Simulation summary

amorphous In-Ga oxide (In:Ga = 2:1), In atom (bonded to 5 O and 1 H; to 5 O without the defect; 1.55 Å from the defect) at an O vacancy holding one H (charge +1; as H on metal; the missing O was bonded to 1 In and 2 Ga; nearest metals In at 1.6 Å, Ga at 1.9 Å, Ga at 3.2 Å, In at 3.2 Å and Ga at 3.3 Å) / LAK on r2SCAN geometries (remark: such values missed their lab check, which had only other elements; a learned potential made the glass; includes a lasting rearrangement of the glass) / ¹¹⁵In C_Q 277 MHz
amorphous In-Zn oxide (In:Zn = 5:1), In atom (bonded to 5 O at 2.06 to 2.21 Å) (the higher in coupling of 2 such), defect-free, quenched sample 6 / HSE06 on r2SCAN geometries (remark: such values missed their lab check, which had only other elements; a learned potential made the glass) / ¹¹⁵In C_Q 352 MHz